DFT results

DFT-r2SCAN run on 4H-SiC, C_Si, 4H polytype, charge 0, on the Si site with 4 C at 1.88 to 1.89 Å, atom: C with 4 C at 1.67 to 1.68 Å, part of the defect finished: QTAIM atomic charge of C in the ground state = 0.09 e
LAK on r2SCAN geometries run on amorphous InGaZnO4 with a low mass density of 5.24 g cm⁻³, O atom (bonded to 1 In and 2 Ga; 2.90 Å from the defect) at interstitial H (charge +1; as a hydroxyl; nearest metals Ga at 2.4 Å, Ga at 2.5 Å, Ga at 2.5 Å, Ga at 2.6 Å and Zn at 2.8 Å) (remark: such values missed their lab check; a learned potential made the glass) finished: ¹⁷O quadrupolar coupling constant C_Q = 4.39 MHz
r2SCAN+rVV10 run on WCl5 adsorbed on hydroxylated rutile SnO2(110), with 4.7 terminal OH and 4.7 bridging OH per nm², coverage 0.78 per nm², intact (remark: the gap nearly closes, so it's sensitive to the cell and method; a bond of the surface opens) finished: net QTAIM charge of the adsorbate = -0.16 e, VL shift upon adsorption = 0.69 eV, adsorbate spin magnetic moment from Hirshfeld partitioning (absolute value) = 0.61 Bohr magnetons
r2SCAN+rVV10 run on free-standing HfO2 slab (parent phase: monoclinic P21/c, orientation: (-111), cation layers: 8), after adsorption of 4 H2O per 44 Å² on each of the two surfaces (remark: not checked against measurements) finished: average bond length in cation layer 1 from the surface (averaged over both surfaces) = 2.134 angstrom, average bond length in cation layer 2 from the surface (averaged over both surfaces) = 2.125 angstrom, average bond length in cation layer 3 from the surface (averaged over both surfaces) = 2.125 angstrom, average bond length in cation layer 4 from the surface (averaged over both surfaces) = 2.125 angstrom
transition-state theory on r2SCAN+rVV10 run on amorphous SiO2 film surface with an areal OH density of 4.1/nm², dimethylbis(methylcyclopentadienyl)hafnium adsorbed on a full inhibitor layer of acetic acid (bound by AcOH + OH* → C2H3O2* + H2O; 3.4 per nm²), less one molecule per cell,, 1.45 nm² surface unit cell, gas-phase pressure of 10 Pa (remark: not checked against measurements; one patch of a glass that a learned potential made; the slab has a lower form; with estimated vibrations) finished: log₁₀ of the equilibrium fractional surface coverage of the undissociated molecule at 250 °C, reactions excluded = -7.7
DFT (LDA) run on perovskite SrTiO3:Y,Al (2 Y_Sr + 2 Al_Ti per 8 f.u.), one SQS supercell relaxed to zero stress, P1 symmetry, pseudocubic a ≤ b ≤ c (remark: not checked against measurements; omits the quantum motion that keeps real SrTiO3 non-polar; includes local shifts around the defects) finished: mean polar displacement Δ_Ti along a = 0.012 angstrom, mean polar displacement Δ_Ti along b = 0.047 angstrom, average polar shift of Ti in the c direction = 0.028 angstrom
detailed balance with unit sticking on rev-vdW-DF2 run on WBr4/t-WSi2(112) (Si-terminated) (remark: this method missed its lab check on binding energies; the surface itself rearranges) finished: desorption rate constant at 200 °C, log10(k/s⁻¹) = -15.7, desorption rate constant at 300 °C, log10(k/s⁻¹) = -9.9, desorption rate constant at 400 °C, log10(k/s⁻¹) = -5.8
CCSD(T) with measured sublimation enthalpies and rev-vdW-DF2's formation energy of the solid run on the reaction Ta(CH3)3Cl2(g) + 25/2 SiH2Cl2(g) → TaSi2(s) + 15/2 SiHCl3(g) + 3 SiH3CH3(g) + 2 H2(g) + 9/2 HCl(g) finished: enthalpy change of the reaction at 298 K = -0.70 eV
RPBE-D3//r2SCAN+rVV10 run on NO on amorphous Al2O3 with 7.2 OH/nm², molecularly adsorbed at 0.90 per nm² (remark: not checked against measurements; one small patch, and a learned potential made the glass; the surface is metastable, as it has a lower form) finished: E_ad (negative values indicate attraction to the surface) = -0.29 eV
r2SCAN-D4/SMD//B3LYP-D4 with no outer waters and a literature proton hydration energy run on the aqueous equilibrium [Al(C2H6O7P2)(H2O)5]⁺ ⇌ [Al(C2H5O7P2)(H2O)4] + H2O + H⁺, ligand, in any protonation state: 1-hydroxyethane-1,1-diphosphonate (remark: the same calculation in ωB97M-V/SMD missed its lab check; the method's mean absolute error on like measurements is 4.0 log units) finished: acid ionization constant (pK_a) at 25 °C = -1.2
DFT (LDA) run on Hf-substituted perovskite CaTiO3 (1 Hf on Ti sites per 8 formula units), stress-free, space group P1, pseudocubic axes a ≤ b ≤ c (remark: the same calculation in PBEsol on the r2SCAN+rVV10 structure missed its lab check) finished: optical dielectric constant ε_opt (E ∥ a) = 5.99, bb component of the electronic dielectric tensor = 6.03, high-frequency dielectric constant along c = 5.99
r2SCAN+rVV10 run on clean W(110), trichloro(cyclopentadienyl)hafnium adsorbed on a full inhibitor layer of bis(dimethylamino)dimethylsilane (bound by SiMe2(NMe2)2 → SiC4H12N* + C2H6N*; 1.3 per nm²), less one molecule per cell,, in-plane cell area 1.48 nm² (remark: the inhibitors move aside, over an unknown barrier) finished: minimum Cl(molecule)–W(surface) distance = 2.53 angstrom, minimum Hf(molecule)–W(surface) distance = 2.86 angstrom, height of the precursor's Hf relative to the undisturbed layer's topmost non-H atom = -1.1 angstrom, Bader charge of the adsorbate = -0.75 e